Simulation summary

Calculations on the (001) facet of K2HgTe2 in C2/m (8.4 Å slab) with DFT (PBEsol) yield a VBM depth below vacuum of 4.03 eV.
Calculations on a neutral vacancy on the Al sublattice in CrAlSe3 in Cmc2_1 (30-atom simulation cell) with r²SCAN+rVV10 (remark: doubtful) yield an average outward movement of the atoms coordinating the defect site of -0.127 Å and a maximum change in position of a host atom of 0.287 Å.
Calculations on MoCo2 in P6_3/mmc with DFT (PBEsol) yield a length of lattice vector a of 4.612 Å, a lattice constant c of 7.535 Å, a mass density of 10.23 g cm⁻³, an average nearest-neighbor distance of 2.419 Å and a shortest interatomic contact of 2.278 Å.
Calculations on a 2D sheet of Ga4SeS3 in C2/m (2-layer) with HSE06+D3 yield an EA of 3.44 eV.
With DFT (r2SCAN), we obtain for an Ir-for-Pt substitution in Ru2PtGa4 in I4/mmm (1 in every 4 substituted) a DOS within ~0.4 eV of E_F of 0.337 states/eV per atom.
Calculations on the (001) facet of BiAsS3 in Pnma (19.5 Å slab) with r²SCAN+rVV10 yield an EA of 4.51 eV.
Calculations on orthorhombic Bi2SiO5 in Cmc2_1 with DFT (r2SCAN) yield a cell volume per atom of 14.0 Å³ per atom.
With HISS, we obtain for the (110) surface of ZnCN2 in I-42d (15.5 Å film) a VBM depth below vacuum of 7.38 eV.
With hybrid DFT (HSE06), we obtain for Rb2MgCl2I2 in I4/mmm a length of lattice vector a of 5.161 Å, a lattice constant c of 18.29 Å, a mass density of 3.546 g cm⁻³, an average nearest-neighbor distance of 2.941 Å and a shortest interatomic contact of 2.580 Å.
With hybrid DFT (HSE06), we obtain for a neutral vacancy on the Nb sublattice (site 2 of 5) in Nb14VSn in P4/mmm (32-atom simulation cell) a DOS within ~0.4 eV of E_F of 0.838 states/eV per atom.
With DD-RSH-CAM, we obtain for a Te-for-Cd substitution in hawleyite (CdS) (1 in every 16 substituted) a calculated largest gap near E_F of 1.803 eV and a calculated HOMO-LUMO energy gap ΔE_HL of 1.803 eV. When undoped CdS (sphalerite, F-43m) is measured, the band gap is 2.4 eV.
Calculations on a neutral Nb interstitial in KBa3Nb4O12 in P4/mmm (40-atom simulation cell) with SG4 yield a DOS within ~0.4 eV of E_F of 0.304 states/eV per atom.
Calculations on Ca2Cr3O8 in C2/m with PBEsol+SOC yield a magnetic moment of 0.46 μ_B/atom.
Calculations on PtPdCuSn in I-4m2 with hybrid DFT (HSE06) yield a DOS within ~0.4 eV of E_F of 0.298 states/eV per atom.
With PBEsol+D3(BJ), we obtain for Cd4Zn4S7Te in Pm a calculated largest gap near E_F of 0.340 eV and a calculated HOMO-LUMO energy gap ΔE_HL of 0.340 eV.
With DFT (r2SCAN), we obtain for neutral antisite Sn on the Rh sublattice (site 2 of 3) in Sr2Rh4Sn3Bi in P-4m2 (30-atom simulation cell) a DOS within ~0.4 eV of E_F of 0.540 states/eV per atom.